Ni₃Ga₂Si [P3̄m1] by r2SCAN -> magnetization M 0.0 Bohr magnetons per atom
Y₁₁ThTa₃TcO₂₈ [P1] by r2SCAN -> crystallographic density D_x 6.49 g/cm³, decomposition energy ΔE_d (compound minus competing phases) 20 meV/atom, cohesive energy (E_coh) 7.28 eV per atom
NaMg₂InTe₄ [Pmn2₁] by r²SCAN+rVV10 -> magnetization M 0.0 Bohr magnetons per atom
Ni4Zn2AlGe [R-3m] by r2SCAN -> magnetization M 0.0 Bohr magnetons per atom